DFT results

YCrMnSi2 (I-4m2) | r²SCAN | mean Bader atomic volume of yttrium 15.2 Å^3 | mean Bader atomic volume of chromium 13.3 Å^3 | mean Bader atomic volume of manganese 14.0 Å^3 | mean Bader atomic volume of silicon 20.9 Å^3
Ac2 Er1 O6 Sc1 (P2_1/c) | r²SCAN | electron effective mass at 2° from the normal to the ab plane 0.94 m₀ | effective electron mass in the b direction 1.1 m₀ | effective mass m$_n$* for electrons 2° away from the a axis 2.1 m₀
C$_{16}$H$_{19}$CrS$_2$ (#2) | r2SCAN+rVV10 | volume per atom 9.5 Å3/atom
EuFrPS$_4$ (#11) | r2SCAN+rVV10 | shortest P–S distance 2.03 angstrom | shortest Eu–S distance 2.94 angstrom | shortest Fr–S distance 3.53 angstrom
V$_2$CrS$_6$ (#13) | r2SCAN+rVV10 | energy above the convex hull 61 meV/atom | energy of cohesion 4.51 eV per atom | density 3.50 g/cm³
Ba2LaIrO6 (P42/m) | r²SCAN | modulus of rigidity 39.6 GPa | modulus of elasticity in tension 108 GPa | Poisson's ratio 0.36 | density 7.40 g/cm³ | modulus of hydrostatic compression 131 GPa | elastic anisotropy (universal index) 3.6
MgHfS$_3$O$_{12}$ (#161) | r²SCAN | electron effective mass for density of states calculations 9.2 m₀ | effective DOS N$_c$ (T = 300 K) 7e+20 per cm³ | E$_{CB2}$ − E$_{CB1}$ 0.00 eV | hole eff. mass 8.4 m₀ | hole DOS effective mass 5.5 m₀ | effective density of states at the valence band edge at 300 K 3.2e+20 per cm³
La$_8$CN$_3$ (#12) | r2SCAN+rVV10 | DOS(E$_F$) 0.49 per eV per atom